| Crystal | Symmetry | Case | Method | Remark | Result |
|---|---|---|---|---|---|
| cubic CoGaGe | F-43m | (110) slab, 5.9 Å thin film | LDA | doubtful | DOS near EF (about ±0.2 eV) 0.890 states/eV per atom |
| monoclinic Ba2GaSnAs | P2_1/m | - | HSE06 | doubtful: the gap is so narrow that the bands may be inverted | hole effective mass (harmonic mean over directions) 0.180 mₑ |